Simulation summary

| formula | symmetry | system | theory | remark | result | experimental value |
|---|---|---|---|---|---|---|
| Al<sub>2</sub>GaN<sub>4</sub>Sc | Cm | - | HSE06+BSE | - | refractive index at 589 nm with excitons 2.429 | - |
| Ag2MgSnS3Se | Cm | - | evGW0@r2SCAN | - | calculated band gap 1.6 eV | - |
| CoGaSn | F-43m | - | LDA | - | bulk modulus 133 GPa | - |
| MoO<sub>4</sub>W | P-42<sub>1</sub>m | - | r²SCAN | doubtful | resistivity from phonons at 300 K (in the basal plane) 65.53 μΩ cm; resistivity from phonons at 300 K (along c) 171.5 μΩ cm; electron-phonon coupling constant λ 0.295; electrons' mean free path at 300 K 5.626 nm | - |
| AuSr<sub>2</sub> | Pnnm | +2.4% biaxial strain in the (010) plane, other dimensions held | r²SCAN | - | density of states within about 0.2 eV of the Fermi level 0.595 states/eV per atom; energy relative to the unstrained cell 6.693 meV/atom; mean in-plane stress, positive in tension 0.993 GPa | - |
| elemental tin | Pbam | - | r²SCAN | metallic, and in good metals electrons carry most of the heat; the lattice part leaves out scattering by electrons, so may be too high | lowest optical phonon at the zone centre (negative if imaginary) 29.54 cm⁻¹; mean lattice thermal conductivity at 300 K 6.977 W/(m K); mean lattice thermal conductivity at 300 K with a single isotope of each element 7.144 W/(m K) | Sn (I41/amd): thermal conductivity = 62.2 W/(m K) (solid metal) |
| gamma′-gallium monoselenide | - | -3% biaxial strain in the (0001) plane | HSE06+D3 | - | lattice constant a 3.659 Å; lattice constant c 24.82 Å; density 5.149 g/cm³; mean distance to the nearest neighbour 2.429 Å; shortest distance from Ga to its first shell of neighbours 2.429 Å; longest distance from Ga to its first shell of neighbours 2.441 Å | unstrained GaSe (hexagonal): density = 5.03 g/cm³ (300 K) |
| As<sub>2</sub>Ga<sub>4</sub>NP | R3m | - | LDA | - | energy of formation -0.2 eV/atom | - |